Fe2PtPd(110) (space group No. 123), d_slab = 5.7 Å by PBEsol → net spin moment 1.73 Bohr magnetons per atom